First-principles data

At the PET-MAD-S 1.6 (machine-learned potential) level, Ag5Sn (R32) (remark: without LO-TO splitting) shows a highest zone-center phonon frequency of 156 cm⁻¹.

At the r²SCAN level, Br6Na2PbSr (No. 146) (remark: without LO-TO splitting) shows a highest zone-center phonon frequency of 156 cm⁻¹.

According to HSE, CaMoN2 (No. 194) (remark: without LO-TO splitting) has a highest zone-center phonon frequency of 801 cm⁻¹.

At the MACE-MPA-0 (machine-learned potential) level, GaLiO4Zn2 (No. 121) (remark: without LO-TO splitting) shows a highest zone-center phonon frequency of 598 cm⁻¹.

At the GGA-PBEsol level, CdInAlSe4 (I-4) (remark: without LO-TO splitting) shows a highest zone-center phonon frequency of 361 cm⁻¹.

At the PBEsol+D3(BJ) level, fluorite-type SrCl2 (Fm-3m) (-2.4% uniaxial strain along [110]) (remark: without LO-TO splitting) shows a highest zone-center phonon frequency of 196 cm⁻¹.

According to HSE, Si2Ta3Ti (No. 42) ((001) biaxial strain, ε_∥ = +1.5%, ε_⊥ = 0) (remark: without LO-TO splitting) has a highest zone-center phonon frequency of 414 cm⁻¹.

According to GGA-PBEsol, AuBa2ClO2 (No. 166) (remark: without LO-TO splitting) has a highest zone-center phonon frequency of 590 cm⁻¹.

At the MACE-MPA-0 (machine-learned potential) level, MnMoAl (P4/nmm) (remark: without LO-TO splitting) shows a highest zone-center phonon frequency of 301 cm⁻¹.

According to PET-OMat-S (machine-learned potential), Al2GaP2Sb (No. 119) (remark: without LO-TO splitting) has a highest zone-center phonon frequency of 393 cm⁻¹.

According to r²SCAN, La2Ge2Se (R-3m) (remark: without LO-TO splitting) has a highest zone-center phonon frequency of 167 cm⁻¹.

According to r²SCAN, SSe3Sr4 (No. 47) (remark: without LO-TO splitting) has a highest zone-center phonon frequency of 209 cm⁻¹.